Simulation summary

Within r2SCAN+rVV10, Cs₃Pm₂ErTe₆ in C2/m is found to have a hole mass (along a) of 0.39 m_e, a hole mass (along b) of 0.39 m_e and a hole mass (normal to the ab plane) of 2.6 m_e. FrPaAs₂ in R3̄m was studied in r2SCAN+rVV10, where its hole mass (in the ab plane) equals 0.98 m_e and its hole mass (along c) equals 1.8 m_e. BaCrSn₂Cl₈ in P1̄ was studied in r2SCAN+U+rVV10, where its hole mass (at 12° from [110]) equals 22 m_e and its hole mass (at 12° from [1−10]) equals 30 m_e. Ca3Ga2P4 in Pnnm was studied in r2SCAN meta-GGA, where its hole mass (along c) equals 0.29 m_e, its hole mass (along b) equals 0.64 m_e and its hole mass (along a) equals 0.85 m_e. RbAu(N₃)₄ in C2/c was studied in r2SCAN meta-GGA, where its hole mass (at 16° from [10−1]) equals 5.1 m_e, its hole mass (along b) equals 7.3 m_e and its hole mass (at 21° from the normal to the ab plane) equals 11 m_e. Zn₂GeS₄ in I4̄2m was studied in r2SCAN meta-GGA, where its hole mass (in the ab plane) equals 1.2 m_e and its hole mass (along c) equals 1.0 m_e. Na5Gd4Si4O16F in I-4 was studied in r2SCAN meta-GGA, where its hole mass (in the ab plane) equals 24 m_e and its hole mass (along c) equals 5.8 m_e. Within r2SCAN+rVV10, CmSI in R3̄m is found to have a hole mass (in the ab plane) of 1.5 m_e and a hole mass (along c) of 0.63 m_e. Within r2SCAN meta-GGA, NaY(BH₄)₄ in C222₁ is found to have a hole mass (along a) of 3.0 m_e, a hole mass (along c) of 9.4 m_e and a hole mass (along b) of 19 m_e. Within r2SCAN+rVV10, C₁₄H₂₂O₂ in P2₁ is found to have a hole mass (at 16° from [10−1]) of 36 m_e and a hole mass (along b) of 48 m_e. KAgFe₂Br₈ in P3̄ was studied in r2SCAN+U+rVV10, where its hole mass (in the ab plane) equals 6.2 m_e and its hole mass (along c) equals 3.5 m_e. Within r2SCAN meta-GGA, KCuTiS3 in P21/m is found to have a hole mass (along b) of 0.48 m_e and a hole mass (along [101]) of 1.3 m_e.